Calculated properties

Within DD-PBE0 on HSE06 geometries, Ni on Al's site in wurtzite AlN (P63mc) (charge +1, spin 1, about C3v symmetry, nucleus: Ni with 4 N at 1.89 to 1.93 Å, part of the defect and with the most spin) (remark: transition-metal guests' couplings missed their lab check; may be spin-contaminated; much of the isotropic part may be the PAW potential's error; the orbital term is left out, and may be large) is found to have an A_iso(⁶¹Ni) of 46.0 MHz.

An In atom (bonded to 5 O; 3.87 Å from the defect) at interstitial H (charge +1; as a hydroxyl; nearest metals Zn at 2.4 Å, In at 2.5 Å, Zn at 2.7 Å, In at 2.8 Å and Ga at 2.8 Å) in amorphous indium gallium zinc oxide with an atomic ratio of In:Ga:Zn = 3:1:2 was studied in DFT (r2SCAN) (remark: not checked against measurements; a learned potential made the glass; without the cell's charged background, about 0.2 eV higher per unit of positive charge; with the core hole its sign may differ), where its In 1s binding energy shift in the initial-state approximation, relative to the In mean in the pristine film equals 0.15 eV and its initial-state contribution to the In 1s binding energy shift, referenced to the same atom with no defect present equals 0.09 eV.